DFT results

Compound & Space group & Functional & Atomic volume [Å³ per atom] \\
\hline
YGe2TaO6 & P4/mmm & MACE-MPA-0 (machine-learned potential) & 14.7 \\